Q: What does DFT-r2SCAN give for cubic garnet Li$_3$Nd$_3$Te$_2$O$_{12}$ (remark: 4f moments left out)?
A: The magnetic moment is 0.00 μB per atom.

Task: estimate the DFT-PBEsol result for Ca$_3$HgN (space group Pm-3m).
Answer: cell volume per atom 22.7 Å^3/atom

Task: estimate the DFT-r2SCAN result for the (11-21) surface of ScMoSi (space group P-62m).
Answer: surface formation energy 1.91 J/m²

Task: estimate the r2SCAN+rVV10 result for K$_3$Nb(O$_2$)$_4$ (space group I-42m).
Answer: elongation of the crystal's equilibrium form 1, Wulff shape flatness 1.13, Wulff area fraction of the main facet family 59 %, average surface energy of the equilibrium crystal shape 0.49 J/m², formation energy ΔE$_f$ for a 5 nm crystallite -1.528 eV per atom and particle sphericity from the Wulff construction 0.93

Q: What does DFT-r2SCAN give for Y2Rh2Si (space group C2/c)?
A: The cell volume per atom is 19.5 Å^3/atom.

Task: estimate the r2SCAN+rVV10 result for LiYCu$_2$Sb$_2$ (space group P-3m1).
Answer: magnetic moment 0.00 μB per atom

Q: What does DFT-r2SCAN give for In$_2$MoO$_6$ (space group P4$_2$/mnm)?
A: The E$_f$ is -1.90 eV per atom.

Q: What does DD-r2SCANH with spin-orbit coupling give for Zn$_3$In$_2$Te$_6$ (space group R3)?
A: The DD-r²SCANH E$_g$(min. direct) − E$_g$(fundamental) is 0.00 eV.

Q: What does DFT-HSE06 give for Nd$_3$GaO$_6$ (space group Cmc2$_1$) (remark: 4f levels left out)?
A: The calculated VBM–CBM gap is 5.32 eV.

Task: estimate the DFT-r2SCAN result for Eu$_5$Al$_9$ (space group R-3m).
Answer: E$_f$ -0.41 eV per atom

Q: What does DFT-r2SCAN give for TaPd (space group P4/nmm)?
A: The density is 14.56 g/cc, the ΔE vs. competing phases is -10 meV atom⁻¹, the atomization energy per atom is 6.40 eV per atom and the density of states at the Fermi level is 0.48 per eV per atom.

Task: estimate the DFT-r2SCAN result for RbV$_3$O$_8$ (space group P2$_1$/m).
Answer: cell volume per atom 13.8 Å^3/atom

Task: estimate the DFT-r2SCAN result for the (130) surface of LaSnO (space group Cmcm).
Answer: workfunction 2.99 eV

Q: What does r2SCAN+rVV10 give for BaAc$_5$Te$_8$ (space group I-4)?
A: The E$_f$ is -1.94 eV per atom.

Task: estimate the DFT-r2SCAN result for Sr$_{24}$Hf$_3$WO$_{32}$ (space group P4/mmm).
Answer: E$_f$ -3.08 eV per atom

Task: estimate the r2SCAN+rVV10 result for Tb$_5$SiTe$_4$ (space group I4/m).
Answer: E$_f$ -1.53 eV per atom